thermal ALD of Ir on Ir(111) from Ir(cod)Cp, then N2H4 (doses: 10 Pa for 2 s then 100 Pa for 10 s, with 5 s purges, cod: 1,5-cyclooctadiene) was studied in a mean-field microkinetic model on r2SCAN+rVV10//rev-vdW-DF2 (worse than guessing on published processes) (remark: this model missed its lab check; the model has no sink for the precursor's carbon, so any that stays limits growth; no growth of Ir, with solid C favoured; that may be false, as this functional puts deposition too far uphill; the cycles swing, perhaps falsely, and their mean is taken), where its net Ir growth per cycle at 400 °C equals 0.12 atoms/nm².